Relaxed structures from a DFT study of CN adsorbed on Al/Ir-terminated IrAl(110) precovered with 15.6 Al per nm²

They can include metastable forms and reference structures, such as a clean host or a free molecule. Learned potentials proposed many of the starting structures, and made any amorphous part.

A slab (Al48CIr32N), relaxed in rev-vdW-DF2 with the first 32 atoms held:
82
Lattice="10.4141 0 0 -3.4714 9.8185 0 0 0 25" pbc="T T F"
Ir 0.868 1.227 6
Al 3.471 1.227 6
Ir 6.075 1.227 6
Al 8.678 1.227 6
Al 0 3.682 6
Ir 2.603 3.682 6
Al 5.207 3.682 6
Ir 7.81 3.682 6
Ir -0.868 6.136 6
Al 1.736 6.136 6
Ir 4.339 6.136 6
Al 6.943 6.136 6
Al -1.736 8.591 6
Ir 0.868 8.591 6
Al 3.471 8.591 6
Ir 6.075 8.591 6
Al 0 0 8.126
Ir 2.603 0 8.126
Al 5.207 0 8.126
Ir 7.81 0 8.126
Ir -0.868 2.455 8.126
Al 1.736 2.455 8.126
Ir 4.339 2.455 8.126
Al 6.943 2.455 8.126
Al -1.736 4.909 8.126
Ir 0.868 4.909 8.126
Al 3.471 4.909 8.126
Ir 6.075 4.909 8.126
Ir -2.603 7.364 8.126
Al 0 7.364 8.126
Ir 2.603 7.364 8.126
Al 5.207 7.364 8.126
Ir 0.86 1.228 10.245
Ir 7.812 3.674 10.247
Ir -0.856 6.135 10.248
Ir 4.345 6.143 10.231
Ir 0.866 8.593 10.243
Ir 6.072 8.591 10.24
Al 3.46 1.238 10.28
Ir 6.062 1.233 10.251
Al 8.666 1.231 10.273
Al -0.011 3.68 10.282
Ir 2.594 3.687 10.254
Al 5.195 3.681 10.273
Al 1.735 6.147 10.266
Al 6.948 6.146 10.255
Al -1.743 8.591 10.263
Al 3.462 8.599 10.268
Al 5.158 0.036 12.348
Al 10.374 0.023 12.328
Al 1.648 2.484 12.341
Al 6.866 2.474 12.347
Al 8.659 4.938 12.325
Al 3.49 4.956 12.298
Al 5.182 7.391 12.333
Ir 7.799 0 12.447
Ir 6.112 4.912 12.42
Al -0.029 7.396 12.351
Ir -0.881 9.811 12.436
Ir 4.277 2.459 12.521
Ir 9.498 2.461 12.507
Ir 0.869 4.926 12.49
Ir -2.597 7.366 12.465
Ir 2.601 7.378 12.452
Al 2.795 1.509 14.531
Al 7.847 1.556 14.633
Al -0.453 4.114 14.571
Al 4.84 4.252 14.554
Al 6.365 6.587 14.611
Al -2.414 8.913 14.59
Al 2.346 4.451 14.656
Al 1.134 6.617 14.653
Al 2.766 9.052 14.654
Al -0.08 1.393 14.82
Al 7.339 4.17 14.838
Al 3.747 6.693 14.799
Al 5.305 1.733 14.931
Al -1.502 6.535 14.891
Al 0.136 8.957 14.885
Al 5.32 9.002 14.877
C 1.6 2.788 15.401
N 0.34 2.918 15.838

A slab (Al48CIr32N), relaxed in rev-vdW-DF2 with the first 32 atoms held:
82
Lattice="10.4141 0 0 -3.4714 9.8185 0 0 0 25" pbc="T T F"
Ir 0.868 1.227 6
Al 3.471 1.227 6
Ir 6.075 1.227 6
Al 8.678 1.227 6
Al 0 3.682 6
Ir 2.603 3.682 6
Al 5.207 3.682 6
Ir 7.81 3.682 6
Ir -0.868 6.136 6
Al 1.736 6.136 6
Ir 4.339 6.136 6
Al 6.943 6.136 6
Al -1.736 8.591 6
Ir 0.868 8.591 6
Al 3.471 8.591 6
Ir 6.075 8.591 6
Al 0 0 8.126
Ir 2.603 0 8.126
Al 5.207 0 8.126
Ir 7.81 0 8.126
Ir -0.868 2.455 8.126
Al 1.736 2.455 8.126
Ir 4.339 2.455 8.126
Al 6.943 2.455 8.126
Al -1.736 4.909 8.126
Ir 0.868 4.909 8.126
Al 3.471 4.909 8.126
Ir 6.075 4.909 8.126
Ir -2.603 7.364 8.126
Al 0 7.364 8.126
Ir 2.603 7.364 8.126
Al 5.207 7.364 8.126
Ir 0.869 1.227 10.249
Ir 6.081 1.223 10.245
Ir 2.601 3.673 10.242
Al 5.194 3.671 10.246
Ir 7.818 3.677 10.227
Ir -0.862 6.132 10.245
Ir 4.323 6.148 10.214
Al 6.948 6.152 10.246
Ir 0.87 8.59 10.247
Ir 6.083 8.597 10.242
Al 3.471 1.224 10.279
Al 8.675 1.233 10.284
Al -0.006 3.683 10.284
Al 1.73 6.135 10.278
Al -1.733 8.593 10.279
Al 3.471 8.597 10.278
Al 3.448 4.929 12.341
Ir 6.059 4.92 12.313
Al 5.181 7.38 12.342
Al 5.19 0.022 12.362
Al 10.388 0.021 12.358
Al 1.708 2.472 12.359
Al 6.918 2.504 12.373
Al 8.624 4.916 12.372
Al -0.026 7.372 12.362
Ir 2.617 7.355 12.446
Ir 4.358 2.452 12.457
Ir 9.541 2.458 12.474
Ir 0.875 4.903 12.463
Ir -2.595 7.347 12.457
Ir -0.854 9.808 12.467
Ir 4.347 9.814 12.463
Al 4.88 4.069 14.491
Al 6.47 6.316 14.49
Al 2.922 1.632 14.608
Al 8.115 1.683 14.648
Al -0.616 4.062 14.648
Al 1.215 6.534 14.61
Al -2.3 8.974 14.606
Al 2.923 8.95 14.61
Al 0.271 1.648 14.934
Al 2.064 4.113 14.856
Al 3.804 6.516 14.865
Al 0.273 9.012 14.891
Al 5.489 8.958 14.855
Al 5.469 1.596 15.001
Al -1.416 6.586 15.004
Al 7.25 4.079 15.794
C 7.348 4.01 17.744
N 7.424 3.956 18.907

A slab (Al48CIr32N), relaxed in rev-vdW-DF2 with the first 32 atoms held:
82
Lattice="10.4141 0 0 -3.4714 9.8185 0 0 0 25" pbc="T T F"
Ir 0.868 1.227 6
Al 3.471 1.227 6
Ir 6.075 1.227 6
Al 8.678 1.227 6
Al 0 3.682 6
Ir 2.603 3.682 6
Al 5.207 3.682 6
Ir 7.81 3.682 6
Ir -0.868 6.136 6
Al 1.736 6.136 6
Ir 4.339 6.136 6
Al 6.943 6.136 6
Al -1.736 8.591 6
Ir 0.868 8.591 6
Al 3.471 8.591 6
Ir 6.075 8.591 6
Al 0 0 8.126
Ir 2.603 0 8.126
Al 5.207 0 8.126
Ir 7.81 0 8.126
Ir -0.868 2.455 8.126
Al 1.736 2.455 8.126
Ir 4.339 2.455 8.126
Al 6.943 2.455 8.126
Al -1.736 4.909 8.126
Ir 0.868 4.909 8.126
Al 3.471 4.909 8.126
Ir 6.075 4.909 8.126
Ir -2.603 7.364 8.126
Al 0 7.364 8.126
Ir 2.603 7.364 8.126
Al 5.207 7.364 8.126
Ir 0.869 1.227 10.248
Ir 6.081 1.224 10.245
Ir 2.6 3.674 10.241
Al 5.195 3.672 10.246
Ir 7.818 3.677 10.228
Ir -0.862 6.132 10.245
Ir 4.324 6.147 10.215
Al 6.948 6.151 10.246
Ir 0.87 8.589 10.247
Ir 6.082 8.597 10.241
Al 3.471 1.224 10.278
Al 8.675 1.233 10.284
Al -0.007 3.683 10.284
Al 1.73 6.135 10.278
Al -1.733 8.593 10.278
Al 3.471 8.597 10.278
Al 3.447 4.929 12.341
Ir 6.059 4.92 12.318
Al 5.18 7.381 12.341
Al 5.189 0.022 12.361
Al 10.388 0.022 12.357
Al 1.705 2.472 12.357
Al 6.917 2.504 12.372
Al 8.623 4.917 12.372
Al -0.027 7.373 12.361
Ir 2.617 7.355 12.447
Ir 4.356 2.452 12.454
Ir 9.54 2.459 12.475
Ir 0.874 4.903 12.463
Ir -2.595 7.349 12.454
Ir -0.854 9.809 12.466
Ir 4.347 9.814 12.463
Al 4.872 4.072 14.493
Al 6.463 6.323 14.493
Al 2.916 1.636 14.606
Al 8.107 1.687 14.649
Al -0.624 4.067 14.649
Al 1.208 6.538 14.61
Al -2.307 8.979 14.606
Al 2.917 8.955 14.609
Al 0.264 1.654 14.935
Al 2.055 4.117 14.855
Al 3.797 6.52 14.869
Al 0.266 9.017 14.89
Al 5.482 8.963 14.855
Al 5.462 1.6 15.004
Al -1.423 6.59 15.003
Al 7.242 4.083 15.805
N 7.334 4.02 17.639
C 7.424 3.955 18.817

A slab (Al48CIr32N), relaxed in rev-vdW-DF2 with the first 32 atoms held:
82
Lattice="10.4141 0 0 -3.4714 9.8185 0 0 0 25" pbc="T T F"
Ir 0.868 1.227 6
Al 3.471 1.227 6
Ir 6.075 1.227 6
Al 8.678 1.227 6
Al 0 3.682 6
Ir 2.603 3.682 6
Al 5.207 3.682 6
Ir 7.81 3.682 6
Ir -0.868 6.136 6
Al 1.736 6.136 6
Ir 4.339 6.136 6
Al 6.943 6.136 6
Al -1.736 8.591 6
Ir 0.868 8.591 6
Al 3.471 8.591 6
Ir 6.075 8.591 6
Al 0 0 8.126
Ir 2.603 0 8.126
Al 5.207 0 8.126
Ir 7.81 0 8.126
Ir -0.868 2.455 8.126
Al 1.736 2.455 8.126
Ir 4.339 2.455 8.126
Al 6.943 2.455 8.126
Al -1.736 4.909 8.126
Ir 0.868 4.909 8.126
Al 3.471 4.909 8.126
Ir 6.075 4.909 8.126
Ir -2.603 7.364 8.126
Al 0 7.364 8.126
Ir 2.603 7.364 8.126
Al 5.207 7.364 8.126
Ir 0.864 1.237 10.223
Al 3.471 1.248 10.249
Ir 6.088 1.232 10.227
Ir -0.875 6.131 10.245
Ir 4.334 6.135 10.209
Ir 6.053 8.583 10.249
Al 8.673 1.231 10.265
Al -0.013 3.691 10.274
Ir 2.599 3.706 10.257
Al 5.19 3.695 10.28
Ir 7.792 3.692 10.258
Al 6.921 6.147 10.279
Al 1.741 6.171 10.316
Al -1.757 8.587 10.27
Ir 0.878 8.58 10.265
Al 3.445 8.562 10.318
Al 0.012 0.046 12.304
Al 5.228 0.087 12.294
Al 1.696 2.495 12.327
Al 6.89 2.493 12.35
Al 8.587 4.96 12.344
Al 3.347 5.112 12.348
Al -0.111 7.359 12.336
Ir 2.623 0.022 12.4
Al 4.997 7.371 12.352
Ir 4.326 2.461 12.454
Ir 9.53 2.459 12.454
Ir 0.831 4.91 12.476
Ir 5.972 4.957 12.476
Ir 7.74 7.394 12.478
Ir 4.381 9.816 12.462
Ir 2.305 7.59 13.231
Al 2.938 1.592 14.54
Al -2.037 9.038 14.542
Al 8.156 1.692 14.619
Al -0.712 4.037 14.594
Al 4.476 4.094 14.562
Al 0.534 9.012 14.582
Al 5.816 9.066 14.663
Al 0.32 1.672 14.843
Al 7.082 4.129 14.767
Al 0.706 6.305 14.815
Al 5.913 6.457 14.786
Al 3.196 9.345 14.776
Al 5.485 1.802 14.932
Al 1.855 4.021 14.877
Al -1.898 6.453 14.886
Al 3.252 6.331 15.321
C 3.273 8.394 16.572
N 3.29 7.346 17.123

A slab (Al48CIr32N), relaxed in rev-vdW-DF2 with the first 32 atoms held:
82
Lattice="10.4141 0 0 -3.4714 9.8185 0 0 0 25" pbc="T T F"
Ir 0.868 1.227 6
Al 3.471 1.227 6
Ir 6.075 1.227 6
Al 8.678 1.227 6
Al 0 3.682 6
Ir 2.603 3.682 6
Al 5.207 3.682 6
Ir 7.81 3.682 6
Ir -0.868 6.136 6
Al 1.736 6.136 6
Ir 4.339 6.136 6
Al 6.943 6.136 6
Al -1.736 8.591 6
Ir 0.868 8.591 6
Al 3.471 8.591 6
Ir 6.075 8.591 6
Al 0 0 8.126
Ir 2.603 0 8.126
Al 5.207 0 8.126
Ir 7.81 0 8.126
Ir -0.868 2.455 8.126
Al 1.736 2.455 8.126
Ir 4.339 2.455 8.126
Al 6.943 2.455 8.126
Al -1.736 4.909 8.126
Ir 0.868 4.909 8.126
Al 3.471 4.909 8.126
Ir 6.075 4.909 8.126
Ir -2.603 7.364 8.126
Al 0 7.364 8.126
Ir 2.603 7.364 8.126
Al 5.207 7.364 8.126
Ir 0.869 1.237 10.246
Ir 6.07 1.217 10.227
Al 5.196 3.67 10.25
Ir 7.811 3.683 10.238
Ir 4.337 6.123 10.236
Ir 0.864 8.595 10.25
Ir 6.086 8.59 10.235
Al 3.457 1.233 10.28
Al 8.686 1.23 10.268
Al -0.007 3.702 10.289
Ir 2.59 3.693 10.252
Ir -0.865 6.143 10.252
Al 1.72 6.141 10.294
Al 6.949 6.136 10.257
Al -1.736 8.611 10.277
Al 3.467 8.586 10.251
Al 5.179 0.023 12.335
Al 6.916 2.416 12.307
Al 3.42 4.935 12.338
Al 5.186 7.365 12.294
Al 0.002 0.034 12.402
Al 1.675 2.508 12.35
Ir 4.335 2.459 12.434
Ir 9.512 2.469 12.433
Ir 6.086 4.877 12.418
Al 8.653 4.934 12.39
Al -0.046 7.412 12.356
Ir 7.795 7.372 12.421
Ir 4.373 9.782 12.41
Ir 2.581 0.04 12.469
Ir 0.798 4.958 12.525
Ir 2.616 7.376 12.453
Al 6.476 6.335 14.415
Al 8.225 1.39 14.515
Al 4.701 4.137 14.574
Al 2.983 9.082 14.603
Al 2.933 1.976 14.652
Al 7.256 3.764 14.671
Al 1.264 6.921 14.654
Al 5.522 1.703 14.806
Al 0.245 2.342 14.849
Al 2.099 4.457 14.829
Al 3.827 6.647 14.808
Al -1.448 7.453 14.815
Al 5.599 8.787 14.78
Al 0.311 9.385 14.821
Al -0.428 4.732 14.965
Al -2.319 9.777 14.986
C 7.985 5.451 15.395
N -1.35 5.986 16.013
